First-principles data

Within r2SCAN+rVV10, S₂Sc₃ [P6₃mc] is found to have a cell volume per atom of 19.4 Å3/atom.

BaNa₂Si₄ (010) [Ima2] was studied in r2SCAN, where its surface energy per unit area equals 0.38 J/m².